Task: estimate the PBEsol result for a neutral Cu interstitial in MoZnInF6 [P312] (27-atom cell).
Answer: largest shift of a host atom 0.368 Å

Task: estimate the HSE06 result for Al7NAs6 [R3, No. 146].
Answer: calculated widest gap near the Fermi level 2.009 eV and calculated gap between filled and empty levels 2.009 eV

Task: estimate the r²SCAN+D3(BJ) result for a neutral C interstitial (C_{i}) in LaPt2ZnSi [P4/nmm, No. 129] (30-atom cell).
Answer: density of states within about 0.4 eV of the Fermi level 0.518 states/eV per atom

Task: estimate the MS0 result for a neutral Li interstitial (Li_{i}) in InGa2AlAs4 [I-42m, No. 121] (32-atom cell, from the pure elements) (remark: doubtful: it includes the strain energy of another functional's geometry).
Answer: defect formation energy 0.34 eV

Task: estimate the HSE06 result for Na2SnI2Cl2 [Cmmm].
Answer: calculated band gap 2.94 eV

Task: estimate the HSE06 result for NdTeCl [P4/nmm, No. 129].
Answer: largest spin moment on one atom 2.865 μB

Q: What does r2SCAN give for a neutral vacant O site (Va_{O}) (site 2 of 3) in Ca2Cr3O8 [C2/m, No. 12] (26-atom cell, from the pure elements)?
A: The defect formation energy is 3.12 eV.

Task: estimate the HSE06 result for a (001)-oriented surface of Ba2MgO3 [C2/c, No. 15] (12.5 Å film).
Answer: mean distance to the nearest neighbour 2.159 Å, distance between the film's outermost nuclei 11.21 Å and shortest distance between two atoms 1.932 Å